Computed values

We ran r2SCAN on Ar at the Σ9 (114)[1-10] symmetric tilt grain boundary in bcc Mo (most stable site, one solute atom per 0.84 nm²) and found that its shortest Ar–Mo interatomic distance involving the solute is 2.53 angstrom, its Bader charge of the argon solute is -0.19 e and its Voronoi atomic volume of segregated Ar is 20.5 Å^3.